- loss of one Br atom from adsorbed TaBr2 to the surface, forming TaBr* and Br*, on Si-terminated TaSi2(10-12): rev-vdW-DF2 (remark: this method missed its lab check) Ea from the adsorbed reactant 0.25 eV
- gas-phase electron-impact dissociative ionization TaF(NH2) + e⁻ → F⁺ + Ta(NH2) + 2e⁻: CCSD(T)//ωB97X-D3(BJ) (remark: not checked against measurements; a ground state's spin is unsure) reaction threshold energy from thermochemistry at 0 K 23.85 eV
- amorphous InGaZnO4 with 6.9 OH per nm², surface O atom (bonded to Mo of the adsorbate; 1.9 Å above the adsorbate-free surface's top heavy atom) beside reacted MoF6 (turned into F6MoO (with O from the slab, on In and Zn)), coverage 0.86 per nm²: r²SCAN on r²SCAN+rVV10 geometries (remark: one small patch, and a learned potential made the glass; the surface is metastable, as it has a lower form; other products may be lower; less sure, as electrons probably drifted into a level that the hole pulls down) final-state Bader charge of O, including the core-hole charge -0.46 e
- clean W(110) surface, HfCl4 adsorbed on a full inhibitor layer of trimethoxy(phenyl)silane (bound by SiPh(OMe)3 → SiC9H13O3* + ½ H2; 1.3 per nm²), less one molecule per cell,, A = 1.48 nm², P = 10 Pa: transition-state theory on r²SCAN+rVV10 (remark: not checked against measurements; with estimated vibrations) log10 θeq of the intact molecule at 250 °C, neglecting reactions 0.0
- anatase TiO2:Al (2 Al replacing Ti, 1 O vacancy, 8-formula-unit cell), lowest arrangement found, (001) film at +2% biaxial strain, space group P-1, the ideal anatase cell's axes a ≤ b, single domain at 0 K and fixed strain: DFT-PBEsol (remark: the same calculation in r2SCAN+rVV10 missed its lab check) lowest principal static dielectric constant 15.1, second-largest principal static dielectric constant 16.3, maximum principal static relative permittivity 22.0
- Cl_O in amorphous In-Ga-Zn-O (In:Ga:Zn = 5:1:6), O site with Ga–O = 1.84 Å and In–O = 2.06, 2.16 Å before defect formation: DFT-r2SCAN (remark: a learned potential made the glass; not checked against measurements; one site in one model; the ion has left its site, so it's more like an interstitial near a neutral vacancy) (+/−) level's depth below the conduction band minimum -0.78 eV
- K2SnBi (Pbcm), r2SCAN structure, axes c < a < b: r²SCAN+SOC + Boltzmann transport with a constant mean free path (remark: the same calculation in r2SCAN missed its lab check; without dispersion, so weakly bound layers or chains may lie too far apart; so anisotropic that a polycrystal's value can lie far from the mean) 295 K Hall concentration (unsigned, from the mean Hall coefficient) 0.0318 ×10²² cm⁻³
- Si3N4 (amorphous, 4.3 NH2 + 4.3 NH per nm²), C atom (bonded to 3 H and C) of intact adsorbed MeCHO, 0.86 nm⁻² coverage: HSE06 ΔSCF on r²SCAN+rVV10 geometries (remark: not checked against measurements; one small patch, and a learned potential made the glass; the surface is metastable, as it has a lower form; at best metastable, as a reacted form is lower) core-level C 1s binding-energy shift (relative to C bonded to 3 H and C in gaseous MeCHO) -2.27 eV